First-principles data

We ran PET-OMat-S (machine-learned potential) on GaBN2 (space group P3m1) and found that its K_0 is 228 GPa. When CdHgZnTe3 (space group P3m1) is calculated with DFT-PBEsol, the K_0 is 43 GPa. We ran SevenNet-l3i5 (machine-learned potential) on PtPdSi (space group P-62m) and found that its K_0 is 187 GPa. We ran SevenNet-0 (machine-learned potential) on MnFeNi6 (space group P4/mmm) and found that its K_0 is 163 GPa. When LiCl (rocksalt, Fm-3m) is measured, the bulk modulus is 29.8 GPa (293 K). When wurtzite lithium chloride is calculated with DFT-PBE, the K_0 is 25 GPa. When LiAsBr4 (space group C2/m) is calculated with MACE-MPA-0+D3(BJ) (machine-learned potential), the K_0 is 16 GPa. When LiCoAl2 (space group Fm-3m) is calculated with DFT-r2SCAN, the K_0 is 119 GPa. As measured, Si3N4 (P31c) has a bulk modulus of 228.5 GPa (α). When α-silicon nitride is calculated with DFT-PBEsol, the K_0 is 227 GPa. When ZrHfCu2 (space group Pmma) is calculated with PET-OMat-S (machine-learned potential), the K_0 is 120 GPa. When Ga3Al2P3Sb2 (space group R3m) is calculated with PET-OMat-S (machine-learned potential), the K_0 is 60 GPa. When SnZr3SSe7 (space group P3m1) is calculated with PET-OMat-S+D3(BJ) (machine-learned potential), the K_0 is 38 GPa. When In4PAs3 (space group R3m) is calculated with GFN1-xTB (tight binding), the K_0 is 56 GPa. When Sn2PbSi5 (space group Cmm2) is calculated with MACE-MPA-0 (machine-learned potential), the K_0 is 56 GPa. We ran PET-OMat-S (machine-learned potential) on CrTiNbN3 (space group P3m1) and found that its K_0 is 245 GPa. We ran SevenNet-l3i5 (machine-learned potential) on Pb2HfZrO6 (space group P4/mmm) and found that its K_0 is 159 GPa. When Lu2TaNbO8 (space group P2) is calculated with MACE-MPA-0+D3(BJ) (machine-learned potential), the K_0 is 153 GPa. We ran MACE-MPA-0 (machine-learned potential) on Na2SnO3 (sodium stannate) (space group Cmcm) and found that its K_0 is 53 GPa. When Sr2NbAgO6 (space group Fm-3m) is calculated with MACE-MPA-0 (machine-learned potential), the K_0 is 126 GPa. We ran DFT-PBE on TiNb2N3 (space group C2/m) and found that its K_0 is 296 GPa. In experiments on GaSb (zincblende, F-43m), the bulk modulus is 56.3 GPa. We ran WC on 2H-gallium antimonide and found that its K_0 is 50 GPa. When SiSn (space group P63mc) is calculated with DFT (LDA), the K_0 is 65 GPa. We ran DFT-PBEsol on L21 YCu2In and found that its K_0 is 98 GPa. We ran DFT-PBE on In2AlAs3 (space group I-4m2) (on the lattice of In2AlP3) and found that its K_0 is 90 GPa. In experiments on HfN (Fm-3m), the bulk modulus is 306 GPa (rock salt). When B1 hafnium nitride is calculated with DFT-PBEsol, the K_0 is 294 GPa. As measured, Ru (P63/mmc) has a bulk modulus of 320.8 GPa (298 K, isothermal). We ran r2SCAN+rVV10 on Ru (space group Fm-3m) and found that its K_0 is 342 GPa. We ran rigid-ion Morse (force field) on MgCo4O5 (space group R3m) and found that its K_0 is 119 GPa. We ran DFT-r2SCAN on Cs2ClBr (space group Fm-3m) and found that its K_0 is 17 GPa. When MoSeTe (space group P-6m2) is calculated with DFT (LDA), the K_0 is 51 GPa. When B2 IrAl (space group Pm-3m) is calculated with revPBE, the K_0 is 227 GPa. When SnP2 (space group P21/m) is calculated with DFT (LDA), the K_0 is 36 GPa. We ran MACE-MPA-0 (machine-learned potential) on TaV4CN4 (space group P3m1) and found that its K_0 is 283 GPa. When Ge3C (space group P-6m2) is calculated with PET-OMat-S (machine-learned potential), the K_0 is 61 GPa.